First-principles data

hydrogen interstitial defect in a-Ga-Zn-O, Ga/Zn = 1/5, N = 150 atoms, sample 6
functional: DFT (r2SCAN)
remark: a learned potential made the glass; not checked against measurements; the RPA puts such levels lower in energy; corrected for the glass's own relaxation
conduction band minimum minus the (+1/-1) transition level from the lowest formation energy over sites in each charge state (only the hydride included for -1): -1.00 eV
defect level +1/-1 below E<sub>C</sub> (positive = below the CBM), with each charge state at its minimum-energy site: -0.87 eV

substitutional Cl at the O site in low-density amorphous InGaZnO<sub>4</sub> (ρ = 4.75 g/cm³), O site, original bond lengths 1.83 Å (Ga), 2.00 Å (Zn), 2.06 Å (In)
functional: HISS
remark: a learned potential made the glass; not checked against measurements; one site in one model; the ion has left its site, so it's more like an interstitial near a neutral vacancy
trap depth E<sub>c</sub> − E<sub>t</sub> (+/−): -0.02 eV

hydrogen interstitial defect in a-In-Ga-O, In/Ga = 1/2, mean value over the sites
functional: HSE06 (relaxed in HSE06)
remark: a learned potential made the glass; not checked against measurements; the RPA puts such levels lower in energy; some of its traps are shallow in r2SCAN, and may ionise in a larger cell
trap depth E<sub>c</sub> − E<sub>t</sub> (+/−): -0.51 eV
(+1/-1) charge transition level below the conduction band minimum, after any downhill hop in each charge state: -0.52 eV

interstitial H in a non-crystalline In-Ga-Zn mixed oxide (In:Ga:Zn = 4:2:3 by moles of metal), mean value over the sites
functional: HSE06 (relaxed in HSE06)
remark: a learned potential made the glass; not checked against measurements; the RPA puts such levels lower in energy; some of its traps are shallow in r2SCAN, and may ionise in a larger cell
trap depth E<sub>c</sub> − E<sub>t</sub> (+/−): -0.74 eV
(+1/-1) charge transition level below the conduction band minimum, after any downhill hop in each charge state: -0.76 eV

O-site N dopant in amorphous InGaZnO (In/Ga/Zn = 2/1/2), O site, originally CN = 4 with r(Zn–O) = 2.03, 2.08 Å and r(In–O) = 2.11, 2.25 Å
functional: DD-PBE0
remark: a learned potential made the glass; not checked against measurements, and a related check on crystals missed; one site in one model
trap depth E<sub>c</sub> − E<sub>t</sub> (+/−): 1.06 eV
trap level E<sub>t</sub> − E<sub>v</sub> (+/−): 2.15 eV

F-doped amorphous Ga-Zn-O (one F_O, Ga:Zn = 5:1), at the position of a host O atom formerly bound to Ga (1.81 Å), Ga (1.87 Å) and Ga (1.96 Å)
functional: DFT (r2SCAN)
remark: a learned potential made the glass; not checked against measurements; one site in one model; includes a lasting rearrangement of the glass
trap depth E<sub>c</sub> − E<sub>t</sub> (+/−): -0.30 eV

oxygen interstitial defect in a-In-Zn-O, In/Zn = 5/1, at a site where it relaxes in charge state 0 to a peroxide ion, with O–In bonds of 2.11 and 2.17 Å on one O and 2.12 and 2.16 Å on the other
functional: DD-PBE0
remark: a learned potential made the glass; not checked against measurements, and a related check on crystals missed; a single hole may be bound too weakly; one site in one model; includes a lasting rearrangement of the glass; a lower form of another sort isn't counted
trap depth E<sub>c</sub> − E<sub>t</sub> (0/−): -0.12 eV
trap depth E<sub>c</sub> − E<sub>t</sub> (−/2−): 1.57 eV
trap level E<sub>t</sub> − E<sub>v</sub> (0/−): 2.77 eV
trap level E<sub>t</sub> − E<sub>v</sub> (−/2−): 1.09 eV

O vacancy with two H inside, in amorphous InGaZnO (cation ratio In:Ga:Zn = 5:1:3), mean value over the sites
functional: HSE06 (relaxed in HSE06)
remark: a learned potential made the glass; not checked against measurements; the RPA puts such levels lower in energy
trap depth E<sub>c</sub> − E<sub>t</sub> (2+/0): -0.91 eV
(+2/0) charge transition level below the conduction band minimum, after any downhill hop in each charge state: -0.78 eV

Cl_N in free-standing monolayer h-BN
functional: dielectric-dependent range-separated hybrid r²SCAN
remark: the conduction band edge is a weakly bound state; such values missed their lab check
trap depth E<sub>c</sub> − E<sub>t</sub> (2+/+): 6.78 eV
trap depth E<sub>c</sub> − E<sub>t</sub> (+/0): 6.29 eV
trap depth E<sub>c</sub> − E<sub>t</sub> (0/−): 1.03 eV

oxygen interstitial defect in a-In-Zn-O, In/Zn = 2/1, peroxide configuration when the defect charge is 0, one O coordinated to In at 2.20 and 2.26 Å, the other to In at 2.18, 2.26 and 2.31 Å
functional: HISS
remark: a learned potential made the glass; not checked against measurements, and a related check on crystals missed; one site in one model
trap depth E<sub>c</sub> − E<sub>t</sub> (0/2−): 0.67 eV
trap level E<sub>t</sub> − E<sub>v</sub> (0/2−): 2.02 eV

missing oxygen atom in amorphous In-Ga-Zn oxide with In, Ga and Zn in the atomic ratio 3:1:2, N = 168 atoms, sample 5
functional: HISS
remark: a learned potential made the glass; not checked against measurements
defect level +2/0 below E<sub>C</sub> (positive = below the CBM), with each charge state at its minimum-energy site: 0.00 eV

interstitial O in a non-crystalline In-Ga-Zn mixed oxide (In:Ga:Zn = 3:2:1 by moles of metal), at a site where it rests at charge 0 as a peroxide ion, with O bonded to In at 2.13 Å, and O bonded to In at 2.26 Å, In at 2.36 Å, In at 2.37 Å
functional: hybrid DFT (HSE06)
remark: a learned potential made the glass; not checked against measurements, and a related check on crystals missed; a single hole may be bound too weakly; one site in one model
trap depth E<sub>c</sub> − E<sub>t</sub> (0/−): -0.19 eV
trap depth E<sub>c</sub> − E<sub>t</sub> (−/2−): 1.39 eV
trap level E<sub>t</sub> − E<sub>v</sub> (0/−): 2.60 eV
trap level E<sub>t</sub> − E<sub>v</sub> (−/2−): 1.02 eV

interstitial H in a non-crystalline In-Ga-Zn mixed oxide (In:Ga:Zn = 10:1:1 by moles of metal), mean value over samples
functional: hybrid DFT (HSE06)
remark: a learned potential made the glass; not checked against measurements; the RPA puts such levels lower in energy
conduction band minimum minus the (+1/-1) transition level from the lowest formation energy over sites in each charge state (only the hydride included for -1): -1.27 eV

interstitial O in a non-crystalline In-Ga-Zn mixed oxide (In:Ga:Zn = 1:1:4 by moles of metal), at a site where it rests at charge 0 as a peroxide ion, with O bonded to Zn at 2.02 Å, Zn at 2.06 Å, In at 2.62 Å, and O bonded to Zn at 2.03 Å, Zn at 2.05 Å, Zn at 2.10 Å
functional: HSE06 (relaxed in HSE06)
remark: a learned potential made the glass; not checked against measurements, and a related check on crystals missed; one site in one model
trap depth E<sub>c</sub> − E<sub>t</sub> (0/−): 0.54 eV
trap depth E<sub>c</sub> − E<sub>t</sub> (−/2−): 0.90 eV
trap level E<sub>t</sub> − E<sub>v</sub> (0/2−): 1.70 eV
trap level E<sub>t</sub> − E<sub>v</sub> (0/−): 1.88 eV
trap level E<sub>t</sub> − E<sub>v</sub> (−/2−): 1.53 eV

single F-for-O substitution in amorphous-phase In<sub>2</sub>O<sub>3</sub>, at the position of a host O atom formerly bound to In (2.04 Å), In (2.05 Å) and In (2.10 Å)
functional: HSE06 (relaxed in HSE06)
remark: a learned potential made the glass; not checked against measurements; one site in one model; may include the glass's own relaxation; the ion has left its site, so it's more like an interstitial near a neutral vacancy
trap depth E<sub>c</sub> − E<sub>t</sub> (+/−): -0.54 eV

N-doped amorphous In-Zn-O (one N_O, In:Zn = 1:5), on a fourfold-coordinated O site with Zn neighbors at 1.96, 1.99, 2.01 and 2.09 Å in the defect-free host
functional: hybrid DFT (HSE06)
remark: a learned potential made the glass; not checked against measurements, and a related check on crystals missed; a single hole may be bound too weakly; one site in one model
trap depth E<sub>c</sub> − E<sub>t</sub> (+/0): 0.36 eV
trap depth E<sub>c</sub> − E<sub>t</sub> (0/−): 0.71 eV
trap level E<sub>t</sub> − E<sub>v</sub> (+/0): 1.77 eV
trap level E<sub>t</sub> − E<sub>v</sub> (0/−): 1.41 eV